Calculated properties

According to PET-OMAD-S (machine-learned potential), BeHg3S4 [I-42m] (+1% biaxial strain in the (001) plane, other dimensions held) (remark: without LO-TO splitting) has a top zone-centre optical mode of 482 cm⁻¹.
At the RPA@r2SCAN level, Ca2HgSi [Fm-3m] shows a heat of formation of -0.44 eV per atom.
At the DFT (LDA) level, BaPdLi2 [R-3m] (remark: doubtful: it includes the strain energy of another functional's geometry) shows a heat of formation of -0.17 eV per atom.
According to DFT-HSE06, TiMoSi2C4 [P3m1] (at 12 GPa) has a lowest zone-center optical phonon frequency (negative if imaginary) of 104.6 cm⁻¹.
At the DFT-r2SCAN level, CdGaSbSe [R3m] shows a heat of formation of -0.49 eV per atom.
According to OFR2, VMo2S4 [C2/m] (remark: not the ground state; doubtful: it includes the strain energy of another functional's geometry) has a heat of formation of -0.92 eV per atom.
At the DFT-PBEsol level, In6PN4Sb [P3m1] shows a lowest zone-center optical phonon frequency (negative if imaginary) of 17.35 cm⁻¹.
According to DFT-PBEsol, TaTi2S5Se [P3m1] (remark: doubtful: it includes the strain energy of another functional's geometry) has a heat of formation of -1.19 eV per atom.
At the SCAN+rVV10 level, FrOsF6 [R-3] shows a theoretical band gap Eg of 2.09 eV.
At the PBEsol+DMFT level, L12 VIr3 shows a highest long-lived on-site d-electron moment in the paramagnetic (PM) phase of 0.168 Bohr magnetons, a max. instantaneous d moment of 1.816 Bohr magnetons and a quasiparticle mass enhancement factor m*/mb of 1.093.
At the HLE16 level, SrGaAlS4 [P4/nbm] shows an average high-frequency dielectric constant of 3.964, a direction-averaged n(0) of 1.991 and a double refraction (ne − no) of 0.174.
According to DFT (LDA), CaCuAl [P-62m] has a heat of formation of -0.28 eV per atom.